{"compound": "β-Ga2O3", "space_group": "C2/m", "system": "Pt(Ga), octahedral Ga site, charge +1, no free-carrier scattering, 1e20 defects/cm³", "method": "r2SCAN + T-matrix and Boltzmann transport", "remark": "this method missed its lab check on dopants that give free carriers; the longest shear waves are probably too slow", "⟨τph-def⁻¹⟩ at 1 THz (mass difference only) [ns⁻¹]": 0.31}
{"compound": "zinc blende GaAs", "space_group": "F-43m", "system": "S(As), charge +1, no free-carrier scattering, 1e20 defects/cm³", "method": "HSE06 (partly with r2SCAN force constants) + T-matrix and Boltzmann transport", "remark": "the same calculation in r2SCAN missed its lab check on dopants that give free carriers", "⟨τph-def⁻¹⟩ at 0.5 THz (mass difference only) [ns⁻¹]": 0.0038, "⟨τph-def⁻¹⟩ at 1 THz (mass difference only) [ns⁻¹]": 0.066, "⟨τph-def⁻¹⟩ at 1.5 THz (mass difference only) [ns⁻¹]": 0.40, "⟨τph-def⁻¹⟩ at 2 THz (mass difference only) [ns⁻¹]": 2.3, "⟨τph-def⁻¹⟩ at 3 THz (mass difference only) [ns⁻¹]": 10, "⟨τph-def⁻¹⟩ at 4 THz (mass difference only) [ns⁻¹]": 3.1}
{"compound": "β-Si3N4", "system": "Er(Si), charge -1, no free-carrier scattering, 1e20 defects/cm³", "method": "HSE06 (partly with r2SCAN force constants) + T-matrix and Boltzmann transport", "remark": "the same calculation in r2SCAN missed its lab check on dopants that give free carriers; this method makes the pure crystal's conductivity far too high", "⟨τph-def⁻¹⟩ at 2 THz (mass difference only) [ns⁻¹]": 4.9, "⟨τph-def⁻¹⟩ at 3 THz (mass difference only) [ns⁻¹]": 61, "⟨τph-def⁻¹⟩ at 4 THz (mass difference only) [ns⁻¹]": 280, "⟨τph-def⁻¹⟩ at 6 THz (mass difference only) [ns⁻¹]": 160, "⟨τph-def⁻¹⟩ at 8 THz (mass difference only) [ns⁻¹]": 85, "⟨τph-def⁻¹⟩ at 12 THz (mass difference only) [ns⁻¹]": 70}
{"compound": "3C-SiC", "system": "Fe(Si), charge +1, 1 unpaired electron, no free-carrier scattering, 1e20 defects/cm³", "method": "HSE06 (partly with r2SCAN force constants) + T-matrix and Boltzmann transport", "remark": "the same calculation in r2SCAN missed its lab check on dopants that give free carriers; leaves out scattering by the defect's spin or reorientation; from a small supercell, whose images affect the defect strongly", "⟨τph-def⁻¹⟩ at 2 THz (mass difference only) [ns⁻¹]": 0.070, "⟨τph-def⁻¹⟩ at 3 THz (mass difference only) [ns⁻¹]": 0.42, "⟨τph-def⁻¹⟩ at 4 THz (mass difference only) [ns⁻¹]": 1.7, "⟨τph-def⁻¹⟩ at 6 THz (mass difference only) [ns⁻¹]": 21, "⟨τph-def⁻¹⟩ at 8 THz (mass difference only) [ns⁻¹]": 96, "⟨τph-def⁻¹⟩ at 12 THz (mass difference only) [ns⁻¹]": 41}
{"compound": "rhombohedral ZnInGaO4", "space_group": "R3m", "system": "Fe(Zn), ordered model, charge +2, 4 unpaired electrons, no free-carrier scattering, 1e20 defects/cm³", "method": "r2SCAN + T-matrix and Boltzmann transport", "remark": "this method missed its lab check on dopants that give free carriers; leaves out scattering by the defect's spin or reorientation; the real, disordered material conducts heat much less well", "⟨τph-def⁻¹⟩ at 0.5 THz (mass difference only) [ns⁻¹]": 0.00011, "⟨τph-def⁻¹⟩ at 1 THz (mass difference only) [ns⁻¹]": 0.0019, "⟨τph-def⁻¹⟩ at 1.5 THz (mass difference only) [ns⁻¹]": 0.010, "⟨τph-def⁻¹⟩ at 2 THz (mass difference only) [ns⁻¹]": 0.044, "⟨τph-def⁻¹⟩ at 3 THz (mass difference only) [ns⁻¹]": 0.64, "⟨τph-def⁻¹⟩ at 4 THz (mass difference only) [ns⁻¹]": 2.2}
{"compound": "zinc blende Ge0.5Si0.5", "system": "B(Ge), ordered model, charge -1, no free-carrier scattering, 1e20 defects/cm³", "method": "r2SCAN + T-matrix and Boltzmann transport", "remark": "this method missed its lab check on dopants that give free carriers; the real, disordered material conducts heat much less well", "⟨τph-def⁻¹⟩ at 0.5 THz (mass difference only) [ns⁻¹]": 0.0068, "⟨τph-def⁻¹⟩ at 1 THz (mass difference only) [ns⁻¹]": 0.11, "⟨τph-def⁻¹⟩ at 1.5 THz (mass difference only) [ns⁻¹]": 0.55, "⟨τph-def⁻¹⟩ at 2 THz (mass difference only) [ns⁻¹]": 1.8, "⟨τph-def⁻¹⟩ at 3 THz (mass difference only) [ns⁻¹]": 14, "⟨τph-def⁻¹⟩ at 4 THz (mass difference only) [ns⁻¹]": 58}
{"compound": "zinc-blende AlP", "space_group": "F-43m", "system": "Sn on Al's site, charge +1, no free-carrier scattering, 1e20 defects/cm³", "method": "r2SCAN + T-matrix and Boltzmann transport", "remark": "this method missed its lab check on dopants that give free carriers", "⟨τph-def⁻¹⟩ at 1 THz (mass difference only) [ns⁻¹]": 0.48, "⟨τph-def⁻¹⟩ at 1.5 THz (mass difference only) [ns⁻¹]": 3.7, "⟨τph-def⁻¹⟩ at 2 THz (mass difference only) [ns⁻¹]": 25, "⟨τph-def⁻¹⟩ at 3 THz (mass difference only) [ns⁻¹]": 220, "⟨τph-def⁻¹⟩ at 4 THz (mass difference only) [ns⁻¹]": 74, "⟨τph-def⁻¹⟩ at 6 THz (mass difference only) [ns⁻¹]": 57}
{"compound": "diamond-cubic Ge", "system": "Be(Ge), charge -2, no free-carrier scattering, 1e20 defects/cm³", "method": "r2SCAN + T-matrix and Boltzmann transport", "remark": "this method missed its lab check on dopants that give free carriers", "⟨τph-def⁻¹⟩ at 0.5 THz (mass difference only) [ns⁻¹]": 0.0081, "⟨τph-def⁻¹⟩ at 1 THz (mass difference only) [ns⁻¹]": 0.13, "⟨τph-def⁻¹⟩ at 1.5 THz (mass difference only) [ns⁻¹]": 0.74, "⟨τph-def⁻¹⟩ at 2 THz (mass difference only) [ns⁻¹]": 4.2, "⟨τph-def⁻¹⟩ at 3 THz (mass difference only) [ns⁻¹]": 28, "⟨τph-def⁻¹⟩ at 4 THz (mass difference only) [ns⁻¹]": 42}
{"compound": "C", "space_group": "Fd-3m", "system": "Sc on C's site, charge +1, no free-carrier scattering, 1e20 defects/cm³", "method": "r2SCAN + T-matrix and Boltzmann transport", "remark": "this method missed its lab check on dopants that give free carriers; rough, as its electronic state depends on the k-points", "⟨τph-def⁻¹⟩ at 4 THz (mass difference only) [ns⁻¹]": 0.38, "⟨τph-def⁻¹⟩ at 6 THz (mass difference only) [ns⁻¹]": 2.6, "⟨τph-def⁻¹⟩ at 8 THz (mass difference only) [ns⁻¹]": 13, "⟨τph-def⁻¹⟩ at 12 THz (mass difference only) [ns⁻¹]": 260, "⟨τph-def⁻¹⟩ at 16 THz (mass difference only) [ns⁻¹]": 110, "⟨τph-def⁻¹⟩ at 24 THz (mass difference only) [ns⁻¹]": 72}
{"compound": "zinc-blende InP", "space_group": "F-43m", "system": "Sc on In's site, neutral, 1e20 defects/cm³", "method": "HSE06 (partly with r2SCAN force constants) + T-matrix and Boltzmann transport", "remark": "the same calculation in r2SCAN missed its lab check", "⟨τph-def⁻¹⟩ at 0.5 THz (mass difference only) [ns⁻¹]": 0.016, "⟨τph-def⁻¹⟩ at 1 THz (mass difference only) [ns⁻¹]": 0.30, "⟨τph-def⁻¹⟩ at 1.5 THz (mass difference only) [ns⁻¹]": 2.1, "⟨τph-def⁻¹⟩ at 2 THz (mass difference only) [ns⁻¹]": 11, "⟨τph-def⁻¹⟩ at 3 THz (mass difference only) [ns⁻¹]": 67}
{"compound": "zinc-blende InAs", "space_group": "F-43m", "system": "F on As's site, charge +2, F relaxed off the site, no free-carrier scattering, 1e20 defects/cm³", "method": "PBEsol (partly with r2SCAN force constants) + T-matrix and Boltzmann transport", "remark": "the same calculation in r2SCAN missed its lab check on dopants that give free carriers; the host's gap nearly or wholly closes in this functional; rough, as a distortion around the defect is nearly unstable", "⟨τph-def⁻¹⟩ at 0.5 THz (mass difference only) [ns⁻¹]": 0.017, "⟨τph-def⁻¹⟩ at 1 THz (mass difference only) [ns⁻¹]": 0.41, "⟨τph-def⁻¹⟩ at 1.5 THz (mass difference only) [ns⁻¹]": 6.1, "⟨τph-def⁻¹⟩ at 2 THz (mass difference only) [ns⁻¹]": 7.3}
{"compound": "wurtzite ZnO", "space_group": "P63mc", "system": "Bi(Zn), charge +1, no free-carrier scattering, 1e20 defects/cm³", "method": "HSE06 (partly with r2SCAN force constants) + T-matrix and Boltzmann transport", "remark": "the same calculation in r2SCAN missed its lab check on dopants that give free carriers", "⟨τph-def⁻¹⟩ at 1.5 THz (mass difference only) [ns⁻¹]": 11, "⟨τph-def⁻¹⟩ at 2 THz (mass difference only) [ns⁻¹]": 91, "⟨τph-def⁻¹⟩ at 3 THz (mass difference only) [ns⁻¹]": 33, "⟨τph-def⁻¹⟩ at 4 THz (mass difference only) [ns⁻¹]": 30}
{"compound": "rock salt MgO", "system": "Ca(Mg), neutral, 1e20 defects/cm³", "method": "r2SCAN + T-matrix and Boltzmann transport", "remark": "this method missed its lab check", "⟨τph-def⁻¹⟩ at 2 THz (mass difference only) [ns⁻¹]": 0.041, "⟨τph-def⁻¹⟩ at 3 THz (mass difference only) [ns⁻¹]": 0.25, "⟨τph-def⁻¹⟩ at 4 THz (mass difference only) [ns⁻¹]": 1.0, "⟨τph-def⁻¹⟩ at 6 THz (mass difference only) [ns⁻¹]": 14, "⟨τph-def⁻¹⟩ at 8 THz (mass difference only) [ns⁻¹]": 50, "⟨τph-def⁻¹⟩ at 12 THz (mass difference only) [ns⁻¹]": 12}
{"compound": "alpha-Al2O3", "system": "Sn(Al), charge +1, no free-carrier scattering, 1e20 defects/cm³", "method": "r2SCAN + T-matrix and Boltzmann transport", "remark": "this method missed its lab check on dopants that give free carriers", "⟨τph-def⁻¹⟩ at 2 THz (mass difference only) [ns⁻¹]": 1.1, "⟨τph-def⁻¹⟩ at 3 THz (mass difference only) [ns⁻¹]": 9.9, "⟨τph-def⁻¹⟩ at 4 THz (mass difference only) [ns⁻¹]": 90, "⟨τph-def⁻¹⟩ at 6 THz (mass difference only) [ns⁻¹]": 160, "⟨τph-def⁻¹⟩ at 8 THz (mass difference only) [ns⁻¹]": 78, "⟨τph-def⁻¹⟩ at 12 THz (mass difference only) [ns⁻¹]": 43}
{"compound": "bixbyite In2O3", "space_group": "Ia-3", "system": "Mg on In's site, C2-symmetric In site, charge +1, no free-carrier scattering, 1e20 defects/cm³", "method": "PBEsol (partly with r2SCAN force constants) + T-matrix and Boltzmann transport", "remark": "the same calculation in r2SCAN missed its lab check on dopants that give free carriers", "⟨τph-def⁻¹⟩ at 0.5 THz (mass difference only) [ns⁻¹]": 0.010, "⟨τph-def⁻¹⟩ at 1 THz (mass difference only) [ns⁻¹]": 0.15, "⟨τph-def⁻¹⟩ at 1.5 THz (mass difference only) [ns⁻¹]": 0.73, "⟨τph-def⁻¹⟩ at 2 THz (mass difference only) [ns⁻¹]": 2.1, "⟨τph-def⁻¹⟩ at 3 THz (mass difference only) [ns⁻¹]": 9.6, "⟨τph-def⁻¹⟩ at 4 THz (mass difference only) [ns⁻¹]": 32}
{"compound": "AlSb", "space_group": "F-43m", "system": "Be on Al's site, charge -1, no free-carrier scattering, 1e20 defects/cm³", "method": "PBEsol (partly with r2SCAN force constants) + T-matrix and Boltzmann transport", "remark": "the same calculation in r2SCAN missed its lab check on dopants that give free carriers", "⟨τph-def⁻¹⟩ at 0.5 THz (mass difference only) [ns⁻¹]": 0.0018, "⟨τph-def⁻¹⟩ at 1 THz (mass difference only) [ns⁻¹]": 0.037, "⟨τph-def⁻¹⟩ at 1.5 THz (mass difference only) [ns⁻¹]": 0.49, "⟨τph-def⁻¹⟩ at 2 THz (mass difference only) [ns⁻¹]": 2.1, "⟨τph-def⁻¹⟩ at 3 THz (mass difference only) [ns⁻¹]": 1.2}
{"compound": "monoclinic HfO2", "space_group": "P21/c", "system": "Ca(Hf), charge -2, no free-carrier scattering, 1e20 defects/cm³", "method": "HSE06 (partly with r2SCAN force constants) + T-matrix and Boltzmann transport", "remark": "the same calculation in r2SCAN missed its lab check on dopants that give free carriers; the host's anharmonic force constants fit less well than usual", "⟨τph-def⁻¹⟩ at 1.5 THz (mass difference only) [ns⁻¹]": 0.61, "⟨τph-def⁻¹⟩ at 2 THz (mass difference only) [ns⁻¹]": 1.9, "⟨τph-def⁻¹⟩ at 3 THz (mass difference only) [ns⁻¹]": 11, "⟨τph-def⁻¹⟩ at 4 THz (mass difference only) [ns⁻¹]": 36, "⟨τph-def⁻¹⟩ at 6 THz (mass difference only) [ns⁻¹]": 49, "⟨τph-def⁻¹⟩ at 8 THz (mass difference only) [ns⁻¹]": 23}
{"compound": "wurtzite GaN", "system": "Zr(Ga), charge +1, no free-carrier scattering, 1e20 defects/cm³", "method": "HSE06 (partly with r2SCAN force constants) + T-matrix and Boltzmann transport", "remark": "the same calculation in r2SCAN missed its lab check on dopants that give free carriers; from a small supercell, whose images affect the defect strongly", "⟨τph-def⁻¹⟩ at 1 THz (mass difference only) [ns⁻¹]": 0.0042, "⟨τph-def⁻¹⟩ at 1.5 THz (mass difference only) [ns⁻¹]": 0.023, "⟨τph-def⁻¹⟩ at 2 THz (mass difference only) [ns⁻¹]": 0.081, "⟨τph-def⁻¹⟩ at 3 THz (mass difference only) [ns⁻¹]": 0.60, "⟨τph-def⁻¹⟩ at 4 THz (mass difference only) [ns⁻¹]": 4.4, "⟨τph-def⁻¹⟩ at 6 THz (mass difference only) [ns⁻¹]": 8.7}
{"compound": "2H-AlN", "system": "Cd(Al), charge -1, no free-carrier scattering, 1e20 defects/cm³", "method": "PBEsol (partly with r2SCAN force constants) + T-matrix and Boltzmann transport", "remark": "the same calculation in r2SCAN missed its lab check on dopants that give free carriers; from a small supercell, whose images affect the defect strongly", "⟨τph-def⁻¹⟩ at 2 THz (mass difference only) [ns⁻¹]": 1.9, "⟨τph-def⁻¹⟩ at 3 THz (mass difference only) [ns⁻¹]": 18, "⟨τph-def⁻¹⟩ at 4 THz (mass difference only) [ns⁻¹]": 160, "⟨τph-def⁻¹⟩ at 6 THz (mass difference only) [ns⁻¹]": 110, "⟨τph-def⁻¹⟩ at 8 THz (mass difference only) [ns⁻¹]": 65, "⟨τph-def⁻¹⟩ at 12 THz (mass difference only) [ns⁻¹]": 64}
{"compound": "zinc-blende AlAs", "space_group": "F-43m", "system": "Fe on Al's site, charge -1, 4 unpaired electrons, no free-carrier scattering, 1e20 defects/cm³", "method": "HSE06 (partly with r2SCAN force constants) + T-matrix and Boltzmann transport", "remark": "the same calculation in r2SCAN missed its lab check on dopants that give free carriers; leaves out scattering by the defect's spin or reorientation", "⟨τph-def⁻¹⟩ at 0.5 THz (mass difference only) [ns⁻¹]": 0.0024, "⟨τph-def⁻¹⟩ at 1 THz (mass difference only) [ns⁻¹]": 0.045, "⟨τph-def⁻¹⟩ at 1.5 THz (mass difference only) [ns⁻¹]": 0.31, "⟨τph-def⁻¹⟩ at 2 THz (mass difference only) [ns⁻¹]": 1.8, "⟨τph-def⁻¹⟩ at 3 THz (mass difference only) [ns⁻¹]": 13, "⟨τph-def⁻¹⟩ at 4 THz (mass difference only) [ns⁻¹]": 7.7}
{"compound": "monoclinic ZrO2", "space_group": "P21/c", "system": "In on Zr's site, charge -1, no free-carrier scattering, 1e20 defects/cm³", "method": "PBEsol (partly with r2SCAN force constants) + T-matrix and Boltzmann transport", "remark": "the same calculation in r2SCAN missed its lab check on dopants that give free carriers; the host's anharmonic force constants fit less well than usual", "⟨τph-def⁻¹⟩ at 1.5 THz (mass difference only) [ns⁻¹]": 0.039, "⟨τph-def⁻¹⟩ at 2 THz (mass difference only) [ns⁻¹]": 0.14, "⟨τph-def⁻¹⟩ at 3 THz (mass difference only) [ns⁻¹]": 1.3, "⟨τph-def⁻¹⟩ at 4 THz (mass difference only) [ns⁻¹]": 4.4, "⟨τph-def⁻¹⟩ at 6 THz (mass difference only) [ns⁻¹]": 5.2, "⟨τph-def⁻¹⟩ at 8 THz (mass difference only) [ns⁻¹]": 6.0}
{"compound": "zinc blende GaP", "space_group": "F-43m", "system": "Cu(Ga), charge -2, no free-carrier scattering, 1e20 defects/cm³", "method": "r2SCAN + T-matrix and Boltzmann transport", "remark": "this method missed its lab check on dopants that give free carriers; the change in the bonds probably reaches beyond the atoms calculated", "⟨τph-def⁻¹⟩ at 0.5 THz (mass difference only) [ns⁻¹]": 7.2e-05, "⟨τph-def⁻¹⟩ at 1 THz (mass difference only) [ns⁻¹]": 0.0013, "⟨τph-def⁻¹⟩ at 1.5 THz (mass difference only) [ns⁻¹]": 0.0081, "⟨τph-def⁻¹⟩ at 2 THz (mass difference only) [ns⁻¹]": 0.038, "⟨τph-def⁻¹⟩ at 3 THz (mass difference only) [ns⁻¹]": 0.63}
{"compound": "wurtzite BeO", "space_group": "P63mc", "system": "Si on Be's site, charge +2, no free-carrier scattering, 1e20 defects/cm³", "method": "r2SCAN + T-matrix and Boltzmann transport", "remark": "this method missed its lab check on dopants that give free carriers", "⟨τph-def⁻¹⟩ at 3 THz (mass difference only) [ns⁻¹]": 0.25, "⟨τph-def⁻¹⟩ at 4 THz (mass difference only) [ns⁻¹]": 0.93, "⟨τph-def⁻¹⟩ at 6 THz (mass difference only) [ns⁻¹]": 7.9, "⟨τph-def⁻¹⟩ at 8 THz (mass difference only) [ns⁻¹]": 57, "⟨τph-def⁻¹⟩ at 12 THz (mass difference only) [ns⁻¹]": 52, "⟨τph-def⁻¹⟩ at 16 THz (mass difference only) [ns⁻¹]": 76}
{"compound": "cubic BN", "space_group": "F-43m", "system": "Zr(B), charge +1, no free-carrier scattering, 1e20 defects/cm³", "method": "HSE06 (partly with r2SCAN force constants) + T-matrix and Boltzmann transport", "remark": "the same calculation in r2SCAN missed its lab check on dopants that give free carriers; from a small supercell, whose images affect the defect strongly", "⟨τph-def⁻¹⟩ at 3 THz (mass difference only) [ns⁻¹]": 1.2, "⟨τph-def⁻¹⟩ at 4 THz (mass difference only) [ns⁻¹]": 5.2, "⟨τph-def⁻¹⟩ at 6 THz (mass difference only) [ns⁻¹]": 96, "⟨τph-def⁻¹⟩ at 8 THz (mass difference only) [ns⁻¹]": 620, "⟨τph-def⁻¹⟩ at 12 THz (mass difference only) [ns⁻¹]": 86, "⟨τph-def⁻¹⟩ at 16 THz (mass difference only) [ns⁻¹]": 62}
{"compound": "cubic BAs", "space_group": "F-43m", "system": "P on As's site, neutral, 1e20 defects/cm³", "method": "PBEsol (partly with r2SCAN force constants) + T-matrix and Boltzmann transport", "remark": "the same calculation in r2SCAN missed its lab check", "⟨τph-def⁻¹⟩ at 1.5 THz (mass difference only) [ns⁻¹]": 0.081, "⟨τph-def⁻¹⟩ at 2 THz (mass difference only) [ns⁻¹]": 0.26, "⟨τph-def⁻¹⟩ at 3 THz (mass difference only) [ns⁻¹]": 1.4, "⟨τph-def⁻¹⟩ at 4 THz (mass difference only) [ns⁻¹]": 5.9, "⟨τph-def⁻¹⟩ at 6 THz (mass difference only) [ns⁻¹]": 40, "⟨τph-def⁻¹⟩ at 8 THz (mass difference only) [ns⁻¹]": 45}
{"compound": "zinc blende GaSb", "space_group": "F-43m", "system": "Te(Sb), charge +1, no free-carrier scattering, 1e20 defects/cm³", "method": "HSE06 (partly with r2SCAN force constants) + T-matrix and Boltzmann transport", "remark": "the same calculation in r2SCAN missed its lab check on dopants that give free carriers", "⟨τph-def⁻¹⟩ at 0.5 THz (mass difference only) [ns⁻¹]": 0.00012, "⟨τph-def⁻¹⟩ at 1 THz (mass difference only) [ns⁻¹]": 0.0026, "⟨τph-def⁻¹⟩ at 1.5 THz (mass difference only) [ns⁻¹]": 0.039, "⟨τph-def⁻¹⟩ at 2 THz (mass difference only) [ns⁻¹]": 0.13, "⟨τph-def⁻¹⟩ at 3 THz (mass difference only) [ns⁻¹]": 0.034}
{"compound": "rutile SnO2", "space_group": "P42/mnm", "system": "Hf on Sn's site, neutral, 1e20 defects/cm³", "method": "HSE06 (partly with r2SCAN force constants) + T-matrix and Boltzmann transport", "remark": "the same calculation in r2SCAN missed its lab check", "⟨τph-def⁻¹⟩ at 1.5 THz (mass difference only) [ns⁻¹]": 0.25, "⟨τph-def⁻¹⟩ at 2 THz (mass difference only) [ns⁻¹]": 1.1, "⟨τph-def⁻¹⟩ at 3 THz (mass difference only) [ns⁻¹]": 15, "⟨τph-def⁻¹⟩ at 4 THz (mass difference only) [ns⁻¹]": 17, "⟨τph-def⁻¹⟩ at 6 THz (mass difference only) [ns⁻¹]": 13, "⟨τph-def⁻¹⟩ at 8 THz (mass difference only) [ns⁻¹]": 9.6}